Computed values

Formula & System & Theory & Remark & Reaction energy per molecule (from the uncoated surface and the gas, negative if favourable) [eV] & Work function of the uncoated surface [eV] \\
\hline
bare RuAl(110) & ordered monolayer of the alkyne C14H26 (R-C≡CH → RCC* + ½ H2, R = dodecyl), 3.19 molecules per nm², 2 per cell & r2SCAN+rVV10 on rev-vdW-DF2 geometries & not checked against measurements; r2SCAN+rVV10's magnetism here may be an artefact & -3.30 & 4.82 \\